First-principles data

alpha-quartz SiO2 in P3221, C on O's site next to a vacancy of O, net spin 1 μB at charge +1 and 2 μB at charge 0 / DD-r2SCAN (remark: the spin is unsure; a lower electronic state was found; such values missed their lab check) / emission width at 0 K (hole capture at charge 0) 0.76 eV
m-zirconium(IV) oxide, silver substituting for zirconium, total spin moment of 0 μB in the -1 charge state and 1 μB in the -2 charge state / DD-r2SCAN (remark: such values missed their lab check) / emission width at 0 K (electron capture at charge -1) 0.54 eV
alpha-Al2O3 in R-3c, Ta on Al's site, net spin 1 μB at charge +1 and 2 μB at charge 0 / HISS (remark: such values missed their lab check) / emission width at 0 K (electron capture at charge +1) 0.75 eV / emission width at 0 K (hole capture at charge 0) 0.72 eV
m-hafnium(IV) oxide, pair made of nitrogen substituting for oxygen and nitrogen substituting for oxygen, O sites: CN = 3 to Hf, d_avg = 2.08 Å, and CN = 3 to Hf, d_avg = 2.08 Å, M = 1 μB (q = +1), 0 μB (q = 0) / HISS (remark: it has rearranged away from the named sites; one charge is never the lowest (negative U); such values missed their lab check) / emission width at 0 K (electron capture at charge +1) 0.44 eV
carbon in Fd-3m, pair made of a lattice vacancy and a substitutional aluminum dopant, total spin moment of 2 μB in the -1 charge state and 1 μB in the -2 charge state / HSE06 (remark: such values missed their lab check) / emission width at 0 K (electron capture at charge -1) 0.18 eV / emission width at 0 K (hole capture at charge -2) 0.18 eV